r2SCAN ΔSCF on r2SCAN+rVV10 geometries predicts that an O atom (in C4H10GaO3; bonded to 2 O; accepting an H bond from O) of the adsorbed product of the step O-GaEt2* + O3 → O-GaEt(CH2CH2-OOOH)* (earlier: GaEt3 binds at O-H and loses Et as C2H6) on hydroxylated β-Ga2O3(010) at a terminal OH coverage of 5.8 nm⁻² and a bridging OH coverage of 5.8 nm⁻² (adsorbed at an areal density of 0.73/nm²) (remark: not checked against measurements; the product may have lower forms) has an initial-state part of the O 1s shift (relative to O bonded to 2 O in gaseous O3) of -4.64 eV. r2SCAN ΔSCF on r2SCAN+rVV10 geometries predicts that an O atom (in C3H9O4Si; bonded to 2 O) of the adsorbed product of the step O-SiHMe(OEt)* + O3 → O-SiH(OEt)(OOOMe)* (earlier: SiHMe(OEt)2 binds at O-H and loses OEt as EtOH) on OH-terminated α-cristobalite SiO2(101) bearing 4.9 single Si–OH groups per square nanometer (adsorbed at an areal density of 0.61/nm²) (remark: its lab check passed, but had no case like this; the product may have lower forms) has an initial-state term of ΔE_B(O 1s) relative to the substrate line of 3.04 eV. r2SCAN ΔSCF on r2SCAN+rVV10 geometries gives a surface O atom (bonded to H and 2 La, and to C of the adsorbate; donating an H bond to O; 0.1 Å above the adsorbate-free surface's top heavy atom) beside intact adsorbed HCOOH on hydroxylated hexagonal La2O3(0001) surface at a coverage of 10.0 OH nm⁻² (adsorbed at an areal density of 0.83/nm²) (remark: its lab check passed, but had no case like this; one of several forms of this termination; the surface is metastable, as it has a lower form; the substrate's O line converged slowly; at best metastable, as a reacted form is lower; a bond of the surface opens) an initial-state term of ΔE_B(O 1s) relative to the substrate line of 2.56 eV. PBEsol ΔSCF on HSE06 geometries predicts that an O atom (bonded to 3 Zr at 2.06 to 2.29 Å; 3.2 Å from the defect's centre; 5.8 Å into the amorphous ZrO2 from the other interface) at an O vacancy (charge +1; spin moment 1 μB; 5.7 Å into the amorphous ZrO2 from the interface) in a stack of amorphous Al2O3 capped with amorphous ZrO2 (remark: atoms' shifts narrowly missed their lab check; one small model of the interface) has a ΔE_init(O 1s) relative to the mean binding energy inside defect-free a-ZrO2 of 0.07 eV and a ΔBE(O 1s), final-state component, w.r.t. avg. BE inside defect-free a-ZrO2 of -0.13 eV. PBEsol ΔSCF on HSE06 geometries predicts that an O atom (bonded to 1 N at 1.31 Å and 2 In at 2.26 to 2.34 Å; bonded to the added N; 1.7 Å into the amorphous In2O3 from the interface) at an O vacancy with 2 N in place of 2 O beside it (charge +5; spin moment 1 μB; 0.7 Å into the amorphous In2O3 from the interface) in a stack of amorphous In2O3 capped with amorphous HfO2 (remark: atoms' shifts narrowly missed their lab check; one small model of the interface; includes a wider rearrangement of the stack; an unsure alignment; atoms move off their sites; the defect has rebonded away from its first site) has an O 1s core-level shift in the initial-state approximation, with respect to the same atom in the absence of the defect of 1.35 eV and a final-state relaxation contribution to the O 1s BE shift vs. the same atom with no defect of 0.46 eV.